First-principles data

## ZnO, complex formed by substitutional Cu on the Zn site and a Zn-site vacancy, charge 0, spin 3/2, about C1 symmetry, nucleus: Zn with 4 O at 1.94 to 2.01 Å, 4.57 Å from the atom with the most spin
HSE06 results
remark: sensitive to the k-mesh; the isotropic part lacks core polarization
⁶⁷Zn isotropic hyperfine interaction A_iso: -6.34 MHz
⁶⁷Zn anisotropic hyperfine constant b (A∥ = a + 2b): -0.58 MHz

## InGaZnO4 (space group P2/m), complex formed by substitutional Mg on the Zn site and the O self-interstitial, Ga and Zn ordered in rows, charge +1, spin 1/2, about Cs symmetry, nucleus: Zn with 4 O at 1.98 to 2.00 Å, 3.08 Å from the atom with the most spin, mean of 2 alike
DD-PBE0 on HSE06 geometries results
remark: the isotropic part lacks core polarization
⁶⁷Zn isotropic hyperfine interaction A_iso: -0.56 MHz
⁶⁷Zn anisotropic hyperfine constant b (A∥ = a + 2b): 0.10 MHz